Calculated properties

We ran r2SCAN meta-GGA on NdIrGeSi [#63] and found that its density is 9.34 g/cm³, its energy above competing phases is -6 meV/atom and its states at Fermi level is 0.41 per eV per atom.

When wurtzite-stannite Cu2MgSiSe4 is calculated with perturbation theory (r2SCAN), the electronic permittivity, as AMSET was given it is 7.0.